Computed values

When an O atom (bonded to 2 In and 1 Ga; 3.33 Å from the defect) at an O vacancy holding two H (charge +2; as one H on metal and a hydroxyl; the missing O was bonded to 2 In and 2 Ga; nearest metals Ga at 1.8 Å, In at 2.0 Å, Ga at 2.4 Å, In at 2.6 Å and In at 3.7 Å) in melt-quenched amorphous InGaZnO4 (quench rate 270 K/ps) is calculated with LAK on r2SCAN geometries (remark: such values missed their lab check; a learned potential made the glass), the quadrupole coupling C_Q of ¹⁷O is 5.61 MHz.

When an O atom (bonded to 3 Ga; 3.02 Å from the defect) at interstitial H (charge -1; as H on metal; nearest metals Ga at 1.7 Å, In at 2.0 Å, Ga at 3.1 Å, Ga at 3.2 Å and Ga at 3.2 Å) in amorphous In-Ga oxide (In:Ga = 1:5) is calculated with HSE06 on r2SCAN geometries (remark: such values missed their lab check; a learned potential made the glass; usually not the lowest form at this charge; includes a lasting rearrangement of the glass), the quadrupole coupling C_Q of ¹⁷O is 5.36 MHz.

When an O atom (bonded to 2 Ga and 1 Zn at 1.82 to 1.97 Å) in amorphous In-Ga-Zn oxide (In:Ga:Zn = 2:2:1) (defect-free, quenched sample 2) is calculated with DFT (r2SCAN) (remark: such values missed their lab check; a learned potential made the glass), the quadrupole coupling C_Q of ¹⁷O is 5.22 MHz and the field-gradient asymmetry η is 0.86.

We ran DFT (r2SCAN) on an O atom (bonded to 3 In and 1 Zn; 3.14 Å from the defect) at interstitial H (charge +1; as a hydroxyl; nearest metals In at 2.5 Å, In at 2.6 Å, Zn at 2.8 Å, In at 3.1 Å and Ga at 3.3 Å) in amorphous phase of In-Ga-Zn-O with 10:1:1 cation stoichiometry (remark: such values missed their lab check; a learned potential made the glass) and found that its quadrupole coupling C_Q of ¹⁷O is 2.63 MHz and its field-gradient asymmetry η is 0.49.

We ran DFT (r2SCAN) on an O atom (neighbours Ga at 1.83 Å (which has 4 O), In at 2.11 Å (6 O), In at 2.12 Å (5 O); 2.74 Å from the defect) at an O vacancy holding one H (charge +1; as H on metal; the missing O was bonded to 2 In and 1 Ga; nearest metals Ga at 1.7 Å, In at 2.1 Å, In at 2.8 Å, Ga at 3.1 Å and Ga at 3.2 Å) in amorphous In-Ga oxide (In:Ga = 1:1) (remark: such values missed their lab check; a learned potential made the glass; the sign means little, as η is near 1) and found that its quadrupole coupling C_Q of ¹⁷O is -5.14 MHz and its field-gradient asymmetry η is 0.93.

We ran DFT (r2SCAN) on an O atom (of a hydroxyl; neighbours Zn at 2.04 Å (which has 4 O), In at 2.14 Å (6 O), Ga at 2.18 Å (5 O); H at 1.022 Å; 1.02 Å from the defect) at interstitial H (charge +1; as a hydroxyl; nearest metals Zn at 2.4 Å, Ga at 2.5 Å, In at 2.6 Å, In at 2.7 Å and In at 2.7 Å) in amorphous phase of In-Ga-Zn-O with 2:1:1 cation stoichiometry (remark: such values missed their lab check; a learned potential made the glass) and found that its quadrupole coupling C_Q of ¹⁷O is -2.90 MHz and its field-gradient asymmetry η is 0.32.

We ran DFT (r2SCAN) on an O atom (bonded to 1 Ga and 3 Zn; 3.61 Å from the defect) at an O vacancy (charge +2; the missing O was bonded to 1 Ga and 2 Zn; nearest metals Ga at 1.8 Å, Zn at 2.1 Å, Zn at 2.2 Å, Ga at 3.2 Å and Zn at 3.5 Å) in amorphous gallium-zinc oxide (1:1 Ga:Zn) (remark: such values missed their lab check; a learned potential made the glass) and found that its quadrupole coupling C_Q of ¹⁷O is 3.45 MHz and its field-gradient asymmetry η is 0.60.

When an O atom (bonded to 3 In and 1 Ga; 3.59 Å from the defect) at an O vacancy (charge +2; the missing O was bonded to 1 In, 1 Ga and 2 Zn; nearest metals Zn at 2.0 Å, Ga at 2.1 Å, In at 2.3 Å, Zn at 2.8 Å and Zn at 3.0 Å) in amorphous phase of In-Ga-Zn-O with 5:1:6 cation stoichiometry is calculated with HSE06 on r2SCAN geometries (remark: such values missed their lab check; a learned potential made the glass), the quadrupole coupling C_Q of ¹⁷O is -2.17 MHz.